| crystal | symmetry | method | result |
|---|---|---|---|
| HfPtAl | P-62c | r2SCAN | mean Bader atomic volume of hafnium 13.6 Å^3; mean Bader atomic volume of platinum 30.4 Å^3; mean Bader atomic volume of aluminum 8.1 Å^3 |
| Ti3Co2Ni | P4/mmm | r2SCAN | mean Bader atomic volume of titanium 10.0 Å^3; mean Bader atomic volume of cobalt 16.7 Å^3; mean Bader atomic volume of nickel 16.7 Å^3 |
| SrHfO3 | Pnma | r2SCAN | mean Bader atomic volume of strontium 16.3 Å^3; mean Bader atomic volume of hafnium 9.8 Å^3; mean Bader atomic volume of oxygen 14.1 Å^3 |
| AgS2 | Cc | r2SCAN | mean Bader atomic volume of silver 21.2 Å^3; mean Bader atomic volume of sulfur 21.9 Å^3 |
| Pt2AuZn5 | I4/mmm | r2SCAN | mean Bader atomic volume of platinum 19.4 Å^3; mean Bader atomic volume of gold 20.4 Å^3; mean Bader atomic volume of zinc 11.6 Å^3 |
| Ba2LaSbO6 | C2/m | r2SCAN | mean Bader atomic volume of barium 23.8 Å^3; mean Bader atomic volume of lanthanum 17.5 Å^3; mean Bader atomic volume of antimony 8.9 Å^3; mean Bader atomic volume of oxygen 14.6 Å^3 |
| MgIn2S4 | I-42m | r²SCAN+rVV10 | mean Bader atomic volume of magnesium 6.3 Å^3; mean Bader atomic volume of indium 18.8 Å^3; mean Bader atomic volume of sulfur 32.5 Å^3 |
| NdRh4B4 | P42/nmc | r2SCAN | mean Bader atomic volume of neodymium 16.3 Å^3; mean Bader atomic volume of rhodium 14.8 Å^3; mean Bader atomic volume of boron 7.9 Å^3 |
| NbVPd4 | Pmmm | r2SCAN | mean Bader atomic volume of niobium 13.2 Å^3; mean Bader atomic volume of vanadium 10.7 Å^3; mean Bader atomic volume of palladium 16.6 Å^3 |
| Nb2PtAl | P4/mmm | r2SCAN | mean Bader atomic volume of niobium 15.1 Å^3; mean Bader atomic volume of platinum 25.1 Å^3; mean Bader atomic volume of aluminum 9.9 Å^3 |
| CsKMnCl4 | P21/m | r²SCAN+U+rVV10 | mean Bader atomic volume of cesium 38.5 Å^3; mean Bader atomic volume of potassium 21.5 Å^3; mean Bader atomic volume of manganese 13.4 Å^3; mean Bader atomic volume of chlorine 34.9 Å^3 |
| CaMg2Cu9 | R-3m | r2SCAN | mean Bader atomic volume of calcium 12.8 Å^3; mean Bader atomic volume of magnesium 6.4 Å^3; mean Bader atomic volume of copper 16.3 Å^3 |